1. baddeleyite-type HfO₂, Si–W defect pair (Si_Hf–W_Hf), charge 0, C1 symmetry: RPBE at r2SCAN's lattice ⟨d(Si–O)⟩ over 3 O neighbors of the defect Si 1.692 Å